| formula | space group | system | experimental value | method | remark | result |
|---|---|---|---|---|---|---|
| cubic SrTe(100)/trigonal BaMg2Sb2(10-11) heterojunction | - | - | - | r2SCAN+rVV10 with HSE06 band edges | - | valence band discontinuity ΔE_v (positive if higher in SrTe) -0.938 eV; conduction band discontinuity ΔE_c (positive if higher in SrTe) 0.0933 eV |
| monolayer antimonene on TiSe2 | - | - | - | r2SCAN+rVV10 | - | work of adhesion W_adh for rigid separation 0.254 J/m2; interlayer spacing at the contact 3.43 angstrom; WF of the contact 5.53 eV; vacuum-level shift ΔE_vac upon sheet adsorption -0.485 eV |
| TaVC | P3m1 | - | - | r2SCAN | - | mass of Al taken up in step 1 relative to initial sample mass 5.5 % |
| HfZrO4 | P-1 | - | - | HSE06 | - | calculated band gap E_g 5.38 eV |
| Fm-3m KCl(100) on I41/a BaAu2O4(112) | - | - | - | r2SCAN+rVV10 | - | closest atomic contact across the interface 2.34 angstrom |
| orthorhombic magnesium germanium nitride | Pna21 | partner: Ag(111), face: (1 0 0) | - | r2SCAN+rVV10 | - | r2SCAN+rVV10 work of adhesion W_ad with Ag(111) 1.48 J/m2; wetting ratio with the silver (111) surface calculated using r2SCAN with the rVV10 van der Waals correction 0.63; r2SCAN+rVV10 interfacial energy with Ag(111) 1.72 J/m2 |
| orthorhombic CaSnO3(001) with a cubic AlAs(110) overlayer | - | - | - | r2SCAN+rVV10 | - | interfacial work of separation 2.00 J/m2; closest atomic contact across the interface 1.85 angstrom; dipole-induced potential shift at the interface 1.10 eV |
| ZrTa2C2 | R-3m | (0001) facet | - | r2SCAN | - | surface energy γ 3.01 J/m2 |
| cubic BN(110) with a tetragonal MnIr(110) overlayer | - | - | - | r2SCAN+rVV10 | this method failed a lab check: work of separation | interfacial work of separation 2.24 J/m2 |
| cubic BaSe(100)/trigonal BaMg2Sb2(10-11) heterojunction, lattice match 2 | - | - | - | r2SCAN+rVV10 with HSE06 band edges | - | valence band discontinuity ΔE_v (positive if higher in BaSe) -1.56 eV; conduction band discontinuity ΔE_c (positive if higher in BaSe) -0.0616 eV |
| L12 TiNi3 | - | - | TiNi3 (DO24, P63/mmc): formation enthalpy = -140 kJ/mol | r2SCAN | - | ΔH_f -0.45 eV per atom |
| Hf6CoGe2 | P-62m | partner: sapphire(0001) | - | r2SCAN | - | W_ad on α-Al2O3(0001) (r2SCAN) 1.91 J/m2; wetting ratio on sapphire(0001) (r2SCAN) 0.49 |
| cubic AlP(110) with a cubic Li2S(110) overlayer | - | - | - | r2SCAN+rVV10 | - | interfacial work of separation 1.56 J/m2; closest atomic contact across the interface 2.38 angstrom; dipole-induced potential shift at the interface -1.69 eV |
| tetragonal AgAlTe2(110) with a cubic ZnTe(110) overlayer | - | - | - | r2SCAN+rVV10 | - | interfacial work of separation 0.835 J/m2; closest atomic contact across the interface 2.60 angstrom; dipole-induced potential shift at the interface -0.106 eV |
| rhombohedral RbLuO2(10-14)/rhombohedral RbYS2(10-14) heterojunction | - | - | - | r2SCAN+rVV10 with HSE06 band edges | - | valence band discontinuity ΔE_v (positive if higher in RbLuO2) -0.419 eV; conduction band discontinuity ΔE_c (positive if higher in RbLuO2) 1.53 eV |
| rhombohedral Ba3P2O8(0001) with a tetragonal BaTiO3(100) overlayer | - | - | - | r2SCAN+rVV10 | - | interfacial work of separation 0.720 J/m2; closest atomic contact across the interface 2.09 angstrom; dipole-induced potential shift at the interface 2.92 eV |